{"compound": "tetragonal Zn4Cd2SnO8", "space_group": "#139", "method": "hybrid DFT (HSE06)", "V/N [Å³ per atom]": 12.0}
{"compound": "orthorhombic BaMgF4 (barium magnesium tetrafluoride)", "space_group": "#36", "system": "(010) surface, 14.6 Å slab", "method": "DFT (r2SCAN)", "electron affinity [eV]": 0.91}
{"compound": "NaHF2", "space_group": "Pnnm", "system": "Hg substituting for Na, 1 in 8", "method": "DFT (r2SCAN)", "total spin moment ms of the cell [Bohr magnetons]": 1, "largest local magnetic moment (spin contribution) [Bohr magnetons]": 0.492}
{"compound": "La3Co3Sb", "space_group": "P63/m", "method": "SevenNet-0 (machine-learned potential)", "formation energy from the elements [eV/atom]": -0.37}